Simulation summary

Cs2Hf12N15 (space group C2/m) | r2SCAN | atomic volume: 14.2 Å^3/atom
Cd₄Ta₂O₉ (space group P-3c1, #165) | r2SCAN | atomic volume: 13.0 Å^3/atom
Na₂La₂Mn₂AlO₁₀ (space group I4/mmm, #139) | r2SCAN | atomic volume: 11.5 Å^3/atom
Hg5CdTe2S4 (space group C2) | r2SCAN+rVV10 | atomic volume: 28.1 Å^3/atom
Ca₄Lu₂O₇ (space group P-1, #2) | r2SCAN | atomic volume: 14.3 Å^3/atom
Th₈Zn₅Ga₃Si₁₀ (space group Amm2, #38) | r2SCAN | atomic volume: 20.5 Å^3/atom
LiAgZnGeO₄ (space group Pc, #7) | HSE06 | atomic volume: 12.4 Å^3/atom
LiRu3 (space group P-3m1) | r2SCAN | atomic volume: 14.1 Å^3/atom
CdZn2BeTe4 (space group Pmc21) | r2SCAN+rVV10 | atomic volume: 28.0 Å^3/atom
RbKAl₂Ta₂O₆F₆ (space group Cm, #8) | r2SCAN | atomic volume: 14.3 Å^3/atom
Zr₂Se₃S₃ (space group Pm, #6) | r2SCAN | atomic volume: 23.4 Å^3/atom
NbAu₇ (space group Fm-3m, #225) | r2SCAN | atomic volume: 17.8 Å^3/atom